DFT results

Within r2SCAN meta-GGA, intermetallic La₂Pt₃AuSn₄ (P4̄m2) is found to have a number of 5d electrons per gold atom in filled states of 9.6, an Au 5d-band center vs. EF (occupied states) of -5.10 eV, a number of 5s electrons per tin atom in filled states of 1.4, a Sn 5s-band center vs. EF (occupied states) of -7.95 eV, a number of 5p electrons per tin atom in filled states of 2.8 and a Sn 5p-band center vs. EF (occupied states) of -3.39 eV.
Within r2SCAN meta-GGA, Li8IrO6 (R-3) is found to have a number of 5d electrons per iridium atom in filled states of 6.8, a band center ε_5d − E_VBM of occupied Ir states of -3.43 eV, a number of 2p electrons per oxygen atom in filled states of 5.3 and a band center ε_2p − E_VBM of occupied O states of -3.57 eV.
Within r2SCAN meta-GGA, samarium cobalt germanide (SmCoGe) (Pnma) is found to have a number of 4p electrons per germanium atom in filled states of 3.1 and a Ge 4p-band center vs. EF (occupied states) of -2.79 eV.
La2RhPt3Ga4 (P-4m2) was studied in r2SCAN meta-GGA, where its number of 5d electrons per lanthanum atom in filled states equals 2.0, its La 5d-band center vs. EF (occupied states) equals -2.82 eV, its number of 4f electrons per lanthanum atom in filled states equals 0.2, its La 4f-band center vs. EF (occupied states) equals -2.01 eV, its number of 4d electrons per rhodium atom in filled states equals 8.4 and its Rh 4d-band center vs. EF (occupied states) equals -2.52 eV.
PdGe₁₂Si₁₆P₃ (P1) was studied in r2SCAN meta-GGA, where its number of 4d electrons per palladium atom in filled states equals 9.2, its Pd 4d-band center vs. EF (occupied states) equals -3.80 eV, its number of 4s electrons per germanium atom in filled states equals 1.3, its Ge 4s-band center vs. EF (occupied states) equals -9.87 eV, its number of 4p electrons per germanium atom in filled states equals 2.7 and its Ge 4p-band center vs. EF (occupied states) equals -4.37 eV.
C₂₄H₁₈CuN₈O₂ (P1̄) was studied in r²SCAN+rVV10, where its number of 3d electrons per copper atom in filled states equals 9.3, its band center ε_3d − E_VBM of occupied Cu states equals -2.33 eV, its number of 2p electrons per carbon atom in filled states equals 2.7, its band center ε_2p − E_VBM of occupied C states equals -5.50 eV, its number of 2p electrons per oxygen atom in filled states equals 4.5 and its band center ε_2p − E_VBM of occupied O states equals -4.19 eV.
intermetallic Sc₄IrAu₃ (P4/mmm) was studied in r2SCAN meta-GGA, where its number of 3d electrons per scandium atom in filled states equals 1.8, its Sc 3d-band center vs. EF (occupied states) equals -2.68 eV, its number of 5d electrons per iridium atom in filled states equals 8.2, its Ir 5d-band center vs. EF (occupied states) equals -3.13 eV, its number of 5d electrons per gold atom in filled states equals 9.6 and its Au 5d-band center vs. EF (occupied states) equals -5.23 eV.
Within r2SCAN meta-GGA, intermetallic Ni₂AuSn₄ (R3̄m) is found to have a number of 3d electrons per nickel atom in filled states of 8.9, a Ni 3d-band center vs. EF (occupied states) of -2.16 eV, a number of 5d electrons per gold atom in filled states of 9.6, an Au 5d-band center vs. EF (occupied states) of -5.21 eV, a number of 5s electrons per tin atom in filled states of 1.5 and a Sn 5s-band center vs. EF (occupied states) of -7.62 eV.